First-principles data

otherwise chlorine-covered germanium (001)-(2×1) surface, reaction BH3(g) → BH2* + H* (dissociative adsorption) at the two atoms of one dimer (bare Ge and bare Ge), surface supercell of 2.56 nm² by rev-vdW-DF2//r2SCAN+rVV10 (remark: not checked against measurements) => adsorption energy prior to reaction, negative for binding -1.13 eV
hydroxylated α-cristobalite SiO₂(101) with 4.9 single silanols per nm², reaction O-H* + SiMe3(OMe) → O-SiMe2(OMe)* + CH4 (first ligand exchange), surface supercell of 1.63 nm² by rev-vdW-DF2//r2SCAN+rVV10 (remark: not checked against measurements) => adsorption energy prior to reaction, negative for binding -0.75 eV, overall reaction energy, from separated reactants to separated products -1.77 eV, reaction energy from separated reactants to adsorbed products, before desorption -1.93 eV, energy of desorption of the gaseous product 0.15 eV
(001)-oriented silicon with a chemisorbed hydrogen adlayer (2×1 reconstruction), reaction SnCl2(g) + H* → SnHCl2* (insertion in a surface bond) at a surface Si atom, simulation cell of area 2.36 nm² by rev-vdW-DF2//r2SCAN+rVV10 (remark: not checked against measurements) => adsorption energy prior to reaction (negative values indicate binding) -0.60 eV, final-state energy referenced to the separated reactants -0.29 eV
fluorinated α-Al₂O₃(0001) with 15.3 F/nm², ligand transfer F* + AlCl3 → Cl* + AlFCl2, which hands Cl to a top Al atom (originally bonded to 3 O and 3 F), cell area 1.37 nm² by RPBE//r2SCAN+rVV10 (remark: not checked against measurements) => pre-reaction adsorption energy, negative for a bound state 0.36 eV, reaction energy ΔE = E(separated products) − E(separated reactants), lowest-energy surface structure found 1.08 eV
clean AlN(101̄0) surface, etch step NF3(g) → 3 F (each on 1 Al) + N (on 1 Al and 1 N) (NF3 breaking its N-F bond), in-plane cell area of 0.93 nm² by r2SCAN+rVV10 (remark: not checked against measurements) => pre-reaction adsorption energy (negative = favorable) -0.55 eV, relative energy of the product (separated reactants = 0) -10.58 eV
Si0.5Ge0.5(100)-(2×1), with one H on each dimer atom, etch step (*Si)Si(OH)3 + H2O(g) → *SiH + Si(OH)4(g) (H2O breaking the last Si-Si back bond; once the site has reacted with 2 H2O), at the Si that starts bonded to O at 1.63, O at 1.64, O at 1.65 and Si at 2.36 Å, whose 2.36 Å bond breaks, 1.22 nm² cell by RPBE//r2SCAN+rVV10 (remark: not checked against measurements; one random arrangement of the alloy) => pre-reaction adsorption energy (negative = favorable) -0.16 eV
bare Ru(0001), etch step NF3(g) → F (on 2 Ru) + 2 F (each on 3 Ru) + N (on 1 Ru) (NF3 breaking its N-F bond), 1.01 nm² cell by r2SCAN+rVV10 (remark: not checked against measurements) => pre-reaction adsorption energy, negative for a bound state -0.63 eV, energy of reaction, separated reactants to product -7.36 eV
GaF3(01-12) at its fivefold site, ligand transfer F* + AlCl(CH3)2 → Cl* + AlF(CH3)2, which hands Cl to a top Ga atom (originally bonded to 5 F), 2.01 nm² cell by HSE06-D3(BJ)//r2SCAN+rVV10 (remark: not checked against measurements) => pre-reaction adsorption energy, negative for a bound state -2.20 eV